crystal	space group	theory	elastic stiffness constant C44 [GPa]	polycrystalline Poisson's ratio ν (Hill average)	longitudinal sound velocity vl (polycrystalline) [km s⁻¹]	polycrystalline transverse sound velocity [km s⁻¹]	Debye temperature derived from elastic moduli [K]
CoPbO6At	P312	PBEsol	41.34	0.302	4.283	2.280	316.8